DFT results

formula	symmetry	case	functional	remark	result
trigonal ZnHfN2	P3m1, #156	+4.5% uniaxial strain along [0001]	optB88-vdW	-	calculated E_gap 2.0 eV
tetragonal ordered InAs0.8Sb0.2	I-4, #82	-	GFN1-xTB (tight binding)	-	second-order elastic constant C44 16.39 GPa; polycrystalline Poisson's ratio ν (Hill average) 0.389; Vickers hardness (empirical model) 1.784 GPa; polycrystalline longitudinal sound velocity 3.389 km/s; polycrystalline transverse sound velocity 1.446 km/s; θ_D from elastic constants 157.9 K
monoclinic Ca4LaB3O10	Cm, #8	at 7.5 GPa	PBEsol	-	calculated min. direct gap 4.643 eV
tetragonal Na2InGaS4	I-4, #82	on the lattice of Na2InGaSe4	AM05+SOC	-	calculated E_gap 2.0 eV
TeSe3O	P1	-	r2SCAN	without LO-TO splitting	top zone-centre optical mode 686 1/cm
Ga2SbAs	Cm	-	r2SCAN	-	crystal density 5.374 g/cm³; mean nearest-neighbour (NN) spacing 2.511 angstrom; lattice parameter a 7.235 angstrom; length of lattice vector b 12.53 angstrom; c-axis length 7.284 angstrom; cell angle beta (conventional cell) 109.3 °
monoclinic BaSr2MgTe4	P2/m, #10	-	MACE-MPA-0 (machine-learned potential)	-	arithmetic mean of the Voigt and Reuss shear moduli 18.01 GPa; VRH Young's modulus 46.06 GPa; polycrystalline Poisson's ratio ν (Hill average) 0.279; polycrystalline longitudinal sound velocity 3.505 km/s; polycrystalline transverse sound velocity 1.940 km/s; θ_D from elastic constants 193.5 K
orthorhombic Ga2AlNSb2	Imm2, #44	-	PBEsol	-	θ_D from elastic constants 307.9 K